Simulation summary

Within PBEsol, orthorhombic MgIn3Pt4Zn4 (Pmm2) (remark: doubtful: the cell and its end members may not have kept one structure) is found to have an energy relative to the composition-weighted average of MgPtZn and InPtZn in their Imma forms of -22.59 meV per atom.